{"compound": "MoGe3P5", "space_group": "P-3", "method": "r²SCAN+rVV10", "magnetic moment per atom [μ_B/atom]": 0.00}
{"compound": "CaBiFeO4", "space_group": "Pna21", "method": "r²SCAN+U", "magnetic moment per atom [μ_B/atom]": 0.00}
{"compound": "ZrNbSi2", "space_group": "Pbam", "method": "DFT-r2SCAN", "heat of formation [eV per atom]": -0.65}
{"compound": "Ti3B2", "space_group": "Cmcm", "method": "DFT-r2SCAN", "magnetic moment per atom [μ_B/atom]": 0.00}
{"compound": "LaGa2P3", "space_group": "Imm2", "method": "r²SCAN+rVV10", "ρ_calc [g cm⁻³]": 4.51, "energy above the lowest-energy combination of other phases [meV atom⁻¹]": 69, "E_coh per atom [eV per atom]": 4.37, "D(E_F) [per eV per atom]": 0.06}
{"compound": "Fe11Ni9Si12", "space_group": "Amm2", "method": "DFT-PBEsol", "B_0 [GPa]": 204}
{"compound": "NiCo3", "space_group": "Pm-3m", "method": "DFT-r2SCAN", "B_0 [GPa]": 214}
{"compound": "vanadium(II) oxide", "space_group": "P6_3/mmc", "system": "(10-10) surface plane", "method": "DFT-r2SCAN", "γ_surf [J m-2]": 1.84}